Simulation summary

Task: estimate the r²SCAN+D3(BJ)-ATM result for the Te_{As} defect in K3BAs2 (C2/c) (1 out of 8).
Answer: net spin moment of the cell 1 μB and largest spin moment on one atom 0.254 μB

Task: estimate the DFT-PBEsol result for the neutral S_{P} defect in CoPS (Pmn2_1) (24-site supercell) (remark: doubtful).
Answer: net spin moment of the cell 0.236 μB and largest spin moment on one atom 0.062 μB

Task: estimate the DFT-r2SCAN result for the I_{S} defect (site 2 of 3) in wurtz-stannite Cu2ZnSiS4 (1 out of 16).
Answer: net spin moment of the cell 1 μB and largest spin moment on one atom 0.251 μB

Q: What does N12 give for a neutral I-on-Tl antisite in MoTlOI4 (P1) (28-atom cell) (remark: not the ground state)?
A: The net spin moment of the cell is 1.932 μB and the largest spin moment on one atom is 0.596 μB.